{"compound": "ErZnAsO", "space_group": "R-3m", "method": "SevenNet-0 (machine-learned potential)", "Hill-averaged shear modulus G_H [GPa]": 32.57, "Hill Young's modulus E_H [GPa]": 86.25, "C11 [GPa]": 118.7, "C12 [GPa]": 53.38, "C13 [GPa]": 61.66, "C33 [GPa]": 151.0}